Within transition-state theory on HSE06-D3(BJ)//r2SCAN+rVV10, (cyclopentadienyl)tris(dimethylamido)hafnium adsorbed on a full inhibitor layer of 1,2,4-triazole (bound by triazole + OH* → C2H2N3* + H2O; 3.4 per nm²) on non-crystalline SiO₂ with 4.1 surface OH groups per square nanometer (10 Pa gas pressure, 1.45 nm² cell) (remark: not checked against measurements; one patch of a glass that a learned potential made; the slab has a lower form; with estimated vibrations) is found to have a log10 of the equilibrium fractional coverage by the intact molecule, ignoring reactions (250 °C) of -7.5.
Tricarbonyl(trimethylenemethane)ruthenium adsorbed on a full inhibitor layer of butanal (bound by butanal → C4H7O* + ½ H2; 4.0 per nm²), less one molecule per cell, on clean W(110) (10 Pa gas pressure, 1.48 nm² cell) was studied in transition-state theory on optB88-vdW//r2SCAN+rVV10 (remark: not checked against measurements; it binds more strongly between the inhibitors; with estimated vibrations), where its log10 of the equilibrium fractional coverage by the intact molecule, ignoring reactions (250 °C) equals -5.0.
Within transition-state theory on r2SCAN+rVV10, tris(dimethylamino)silane adsorbed on bare Ru(0001) (1.01 nm² cell, gas at 10 Pa) is found to have a log10 of the equilibrium fractional coverage by the intact molecule, ignoring reactions (250 °C) of 0.0.
Mo(CO)6 adsorbed on a full inhibitor layer of butylamine (bound by BuNH2 → C4H11N*; 1.7 per nm²), less one molecule per cell, on NH₂/NH-terminated amorphous Si₃N₄ (4.3 NH₂/nm², 4.3 NH/nm²) (10 Pa gas pressure, 1.16 nm² cell) was studied in transition-state theory on HSE06-D3(BJ)//r2SCAN+rVV10 (remark: not checked against measurements; one patch of a glass that a learned potential made; the slab has a lower form; with estimated vibrations), where its log10 of the equilibrium fractional coverage by the intact molecule, ignoring reactions (250 °C) equals -6.6.
Tricarbonyl(trimethylenemethane)ruthenium adsorbed on a full inhibitor layer of butyltrihydroxysilane (bound by Si(nBu)(OH)3 → SiC4H11O3* + ½ H2; 5.6 per nm²) on bare TiN(100) (1.78 nm² cell, gas at 10 Pa) was studied in transition-state theory on rev-vdW-DF2//r2SCAN+rVV10 (remark: not checked against measurements; its electronic state is in doubt; with estimated vibrations), where its log10 of the equilibrium fractional coverage by the intact molecule, ignoring reactions (250 °C) equals -11.4.
Within transition-state theory on optB88-vdW//r2SCAN+rVV10, tricarbonyl(trimethylenemethane)ruthenium adsorbed on a full inhibitor layer of pivalic acid (bound by tBuCOOH → C5H9O2* + ½ H2; 3.4 per nm²) on bare Cu(111) (1.48 nm² cell, gas at 10 Pa) (remark: not checked against measurements; with estimated vibrations) is found to have a log10 of the equilibrium fractional coverage by the intact molecule, ignoring reactions (250 °C) of -8.7.
Within transition-state theory on rev-vdW-DF2//r2SCAN+rVV10, B2H6 adsorbed on amorphous Al2O3 with 7.2 OH per nm² (1.11 nm² cell, gas at 10 Pa) (remark: not checked against measurements; includes a surface proton's move; one patch of a glass that a learned potential made; the slab has a lower form) is found to have a log10 of the equilibrium fractional coverage by the intact molecule, ignoring reactions (250 °C) of -7.3.
GaCl3 adsorbed on a full inhibitor layer of butanethiol (bound by BuSH → C4H9S* + ½ H2; 5.9 per nm²) on clean Mo(110) (10 Pa gas pressure, 1.54 nm² cell) was studied in transition-state theory on rev-vdW-DF2//r2SCAN+rVV10 (remark: not checked against measurements; with estimated vibrations), where its log10 of the equilibrium fractional coverage by the intact molecule, ignoring reactions (250 °C) equals -9.7.
Within transition-state theory on ωB97M-V//r2SCAN+rVV10, (cyclopentadienyl)tris(dimethylamido)hafnium adsorbed on a full inhibitor layer of hexanethiol (bound by HexSH + OH* → C6H13S* + H2O; 4.2 per nm²), less one molecule per cell, on non-crystalline HfO₂ with 6.7 surface OH groups per square nanometer (10 Pa gas pressure, 1.19 nm² cell) (remark: not checked against measurements; one patch of a glass that a learned potential made; the reference layer relaxed to a lower form; with estimated vibrations) is found to have a log10 of the equilibrium fractional coverage by the intact molecule, ignoring reactions (250 °C) of -5.8.
HfCl4 adsorbed on a full inhibitor layer of aniline (bound by aniline + OH* → C6H6N* + H2O; 2.3 per nm²), less one molecule per cell, on hydroxylated m-ZrO₂(-111) with 4.5 bridging OH/nm² (10 Pa gas pressure, 1.33 nm² cell) was studied in transition-state theory on ωB97M-V//r2SCAN+rVV10 (remark: not checked against measurements; with estimated vibrations), where its log10 of the equilibrium fractional coverage by the intact molecule, ignoring reactions (250 °C) equals 0.0.
Within transition-state theory on HSE06-D3(BJ)//r2SCAN+rVV10, tricarbonyl(trimethylenemethane)ruthenium adsorbed on a full inhibitor layer of 3-hexyne (bound by hexyne + H* → C6H11*; 2.7 per nm²), less one molecule per cell, on amorphous TiO2 with 4.1 OH per nm² (1.46 nm² cell, gas at 10 Pa) (remark: not checked against measurements; one patch of a glass that a learned potential made; with estimated vibrations) is found to have a log10 of the equilibrium fractional coverage by the intact molecule, ignoring reactions (250 °C) of -7.3.